formula & case & method & remark & log10 uptake-rate ratio, Cu(111) over SiO$_{2}$, at 150 °C (lower bound) & log10 uptake-rate ratio, Cu(111) over SiO$_{2}$, at 250 °C (lower bound) & log10 uptake-rate ratio, Cu(111) over SiO$_{2}$, at 350 °C (lower bound) & maximum log10 ratio of uptake rates, Cu(111) over SiO$_{2}$, at 150 °C (upper bound) & maximum log10 ratio of uptake rates, Cu(111) over SiO$_{2}$, at 250 °C (upper bound) & maximum log10 ratio of uptake rates, Cu(111) over SiO$_{2}$, at 350 °C (upper bound) \\
\hline
bare Cu(111) versus amorphous SiO2 with 4.1 OH per nm² & initial uptake of HfCl4 after the inhibitor trimethoxy(phenyl)silane (100 Pa; a full layer wherever it stays), precursor at 10 Pa & transition-state theory on rev-vdW-DF2//r2SCAN+rVV10 (no better than guessing on published processes) & this method missed its lab check on sticking probabilities; first steps on ideal surfaces, not a film's selectivity; one patch of a glass that a learned potential made; the limits are for a further step that takes 1 s or no time; the slab has a lower form; this approach missed its lab check on selectivity & -8.7 & -9.8 & -10.1 & 0.1 & 0.4 & 0.9 \\